PBE predicts that Ga2InSc2Y2N7 (Imm2) (remark: doubtful: it includes the strain energy of another functional's geometry) has an Y2Sc2In3N7–Y2Sc2Ga3N7 mixing energy (Imm2 endmembers as reference) of 2.701 meV atom⁻¹.